* Cs2Zn3SnSb4 in P-6m2: r2SCAN formation energy -0.20 eV/atom
* Na2CrN2 in I212121: r2SCAN+rVV10 volume 12.7 Å³/atom